First-principles data

## ordered Si1.5Ge0.5C (P-4m2), neutral F in an interstitial position, pure-element reservoirs, 48-atom supercell
vdW-DF2 results
remark: doubtful: it includes the strain energy of another functional's geometry
formation enthalpy: -1.6 eV

## Sr2Bi2O5 (P2_1/c), neutral Bi monovacancy, pure-element reservoirs, 36-atom supercell
WC results
remark: doubtful: it includes the strain energy of another functional's geometry
formation enthalpy: 5.4 eV

## Zr3PtN (Cmcm), neutral N vacancy, 30-atom cell, from the pure elements
DFT (r2SCAN) results
formation enthalpy: 4.3 eV

## SrCa2In2Ge (Cmcm), neutral Ge monovacancy, pure-element reservoirs, 36-atom supercell
DFT (r2SCAN) results
formation enthalpy: 1.9 eV

## FrNa2SbS4 (I-42m), neutral Sb monovacancy, pure-element reservoirs, 32-atom supercell
r2SCAN+D3(BJ) results
formation enthalpy: 4.6 eV

## ordered Sc0.625Al0.375N (P4mm), neutral O in an interstitial position, pure-element reservoirs, 32-atom supercell
DFT (LDA) results
remark: doubtful: it includes the strain energy of another functional's geometry
formation enthalpy: -1.1 eV

## Sr8AuP5 (I-4), neutral Sr monovacancy (site 1 of 2), pure-element reservoirs, 28-atom supercell
optB88-vdW results
remark: doubtful: it includes the strain energy of another functional's geometry
formation enthalpy: 4.0 eV

## Ba2Au3Si (Pmm2), neutral C in an interstitial position, pure-element reservoirs, 24-atom supercell
r2SCAN+SOC results
remark: doubtful: it includes the strain energy of another functional's geometry
formation enthalpy: 0.5 eV

## Hf5TiC6 (P4/mmm), neutral C monovacancy (site 3 of 4), pure-element reservoirs, 48-atom supercell
DFT-PBEsol results
formation enthalpy: 0.8 eV

## ordered MoS0.25Se1.25Te0.5 (P3m1), neutral Mo monovacancy (site 4 of 4), pure-element reservoirs, 36-atom supercell
r2SCAN+D3(BJ) results
formation enthalpy: 4.1 eV

## ScHfCo4 (F-43m), neutral Hf vacancy, 24-atom cell, from the pure elements
DFT-PBEsol results
remark: doubtful: the cells may be in different spin or electronic states, so their differences needn't come from the stated change
formation enthalpy: 2.8 eV

## MgCd2ZnS4 (I-4), neutral Zn-on-Cd antisite (site 2 of 2), 32-atom cell, from the pure elements
N12 results
formation enthalpy: -0.3 eV

## ordered GeSb2S0.5Te3.5 (Pm), neutral interstitial Ge, pure-element reservoirs, 28-atom supercell
DFT (LDA) results
remark: doubtful: it includes the strain energy of another functional's geometry
formation enthalpy: 1.0 eV

## ordered Zr0.5Ti0.5PtSi (P-4m2), neutral Si monovacancy (site 2 of 2), pure-element reservoirs, 48-atom supercell
DFT (LDA) results
remark: doubtful: it includes the strain energy of another functional's geometry
formation enthalpy: 4.4 eV

## Sc3ZrN4 (Cmmm), neutral N monovacancy (next to 4 Sc and 2 Zr), pure-element reservoirs, 32-atom supercell
PET-OMat-S (machine-learned potential) results
formation enthalpy: 4.1 eV

## Nb5Mo5Si6 (P1), neutral N in an interstitial position, pure-element reservoirs, 32-atom supercell
DFT (r2SCAN) results
formation enthalpy: 0.9 eV

## In9Sn2Bi (P4/mmm), neutral In monovacancy (site 4 of 4), pure-element reservoirs, 24-atom supercell
PET-OMat-S (machine-learned potential) results
remark: doubtful: it relaxed to a cell whose proportions differ from the given one's by over 8%
formation enthalpy: 0.3 eV

## ScTi5N6 (C2/m), neutral N monovacancy (site 1 of 2), pure-element reservoirs, 36-atom supercell
PET-MAD-S 1.6 (machine-learned potential) results
formation enthalpy: 3.0 eV

## ordered CdS0.5Se0.5 (Pmm2), neutral Cd monovacancy (site 2 of 6), pure-element reservoirs, 32-atom supercell
r2SCAN+rVV10 results
formation enthalpy: 4.4 eV

## Sr2Ir4SnSb3 (P-4m2), neutral Sb monovacancy (4-fold site), pure-element reservoirs, 30-atom supercell
optB88-vdW results
remark: doubtful: it includes the strain energy of another functional's geometry
formation enthalpy: 1.8 eV

## V4W3Mn (P4/mmm), neutral vanadium on the Mn site, pure-element reservoirs, 32-atom supercell
PET-OMat-S (machine-learned potential) results
formation enthalpy: 0.3 eV

## AcCuTeO6 (P312), neutral O monovacancy, pure-element reservoirs, 27-atom supercell
hybrid DFT (HSE06) results
remark: doubtful: two programs disagree under PBEsol
formation enthalpy: 1.1 eV

## CdGeTeO6 (P312), neutral interstitial Te, pure-element reservoirs, 27-atom supercell
LAK results
remark: doubtful: it includes the strain energy of another functional's geometry
formation enthalpy: 6.1 eV

## K2PtTe2 (C2/m), neutral K monovacancy, pure-element reservoirs, 35-atom supercell
r2SCAN-L results
remark: doubtful: it includes the strain energy of another functional's geometry
formation enthalpy: 2.4 eV